Computed values

TASK predicts that interstitial H atom in the vicinity of the a-ZrO2/a-Al2O3 interface (1.6 Å from interface 2 in a-ZrO2, bonded to 1 O for q = +1 and to 2 Zr for q = -1) (remark: one site in one model; a metastable level in HSE06; the H stays a proton, with its electrons on the stack's own atoms; its depth differs with its charge; the same calculation in HSE06 missed its lab check) has a transition level above valence band of amorphous ZrO2 (+1/0) of 4.49 eV and a transition level above valence band of amorphous ZrO2 (0/-1) of 1.54 eV.